formula	case	theory	remark	thermodynamic threshold energy at 0 K [eV]
electron-impact fragmentation of HfF(OH)3 gas into the cation Hf(OH)3⁺ and the atomic anion F⁻	-	r2SCAN-D4//ωB97X-D3(BJ)	not checked against measurements	10.06
electron-attachment-induced dissociation of gaseous SbF into F⁻ and a neutral antimony atom	-	B2GP-PLYP-D3(BJ)//ωB97X-D3(BJ)	not checked against measurements	0.76
gas-phase ion-pair formation e⁻ + SeCl(OEt) → SeCl⁻ + OEt⁺ (rearranged) + e⁻	-	CCSD(T)//ωB97X-D3(BJ)	not checked against measurements	6.29
electron-attachment-induced cleavage of vapor-phase ScBr2(NH2) into neutral ScBr(NH2) and the atomic bromine anion	-	ωB97M-V//ωB97X-D3(BJ)	not checked against measurements	1.36
the gas-phase dissociative ionization e⁻ + GaMe2(iBu) → GaMe(iBu)⁺ + CH3 + 2 e⁻	-	ωB97M-V//ωB97X-D3(BJ)	not checked against measurements	8.85
the gas-phase dissociative ionization e⁻ + SbOF2 → SbOF + F⁺ + 2 e⁻	-	PBE0-D3(BJ)//ωB97X-D3(BJ)	not checked against measurements	20.48
gas-phase electron-impact dissociative ionization AuI + e⁻ → Au⁺ + I + 2e⁻	-	ωB97M-V//ωB97X-D3(BJ)	not checked against measurements; includes a large, rough spin-orbit shift	11.15
gas-phase dissociative ionization e⁻ + Ga(NEt2)3 → Ga(NEt2)2⁺ + NEt2 + 2 e⁻	-	PBE0-D3(BJ)//ωB97X-D3(BJ)	not checked against measurements	8.57
gas-phase dissociative electron attachment e⁻ + RuCpH(CO)2 → RuCp(CO)2⁻ + H	-	r2SCAN-D4//ωB97X-D3(BJ)	not checked against measurements	1.26
gas-phase dissociative electron attachment e⁻ + SnMe3(SiCl3) → SnMe3 + SiCl3⁻	-	PBE0-D3(BJ)//ωB97X-D3(BJ)	not checked against measurements	0.16
SiH2⁻ + OH channel of dissociative attachment to SiH2(OH) in the gas phase	-	PBE0-D3(BJ)//ωB97X-D3(BJ)	not checked against measurements	3.07
the gas-phase dissociative ionization e⁻ + BrCN → CBr⁺ + N + 2 e⁻	parent molecule: cyanogen bromide	r2SCAN-D4//ωB97X-D3(BJ)	-	16.75